{"compound": "MnS", "space_group": "P6₃/mmc, #194", "system": "at 2 GPa", "method": "rSCAN", "electronic density of states near the Fermi level (within about 0.2 eV) [states/eV per atom]": 0.591, "spin polarisation in the vicinity of the Fermi level [%]": -26.44, "maximum site-projected spin moment [μ_B]": 2.299, "expt.": "MnS (α, Fm-3m) at ambient pressure: ordered moment 5 μB (for Mn, 4.2 K)"}
{"compound": "Ge9Si5", "space_group": "R3m", "system": "+1.6% biaxial strain in the (0001) plane", "method": "Tersoff (force field)", "energy difference ΔE with respect to the unstrained lattice [meV/atom]": 6.583, "half-trace of the in-plane stress tensor (compression negative) [GPa]": 2.970}